Calculations on Sc4CoRu in I422 with r²SCAN, with independent particles yield an imaginary part of the film's refractive index at 365 nm of 2.81 and a film refractive index at 365 nm of 2.46.
Calculations on Pr3Pt8Ga3 in Immm with DFT (r2SCAN) yield a logarithmic moment ω_log of the Eliashberg spectral function at the r2SCAN level of 5.8 meV, a London magnetic penetration depth of the defect-free crystal from r2SCAN of 78 nm, an intrinsic coherence length ξ0 from r²SCAN of 103 nm, a relative width of the superconducting gap distribution on the Fermi surface (r2SCAN functional) of 31 % and a twice the first moment of the Eliashberg function α²F(ω) of 67 meV².
With DFT (r2SCAN), we obtain for the (11-20) facet of potassium tetraselenoantimonate (K3SbSe4) in R3c a VBM depth below vacuum of 4.24 eV.
With DFT (r2SCAN), we obtain for Fe13Ge2 in C2/m a compression modulus of 167 GPa.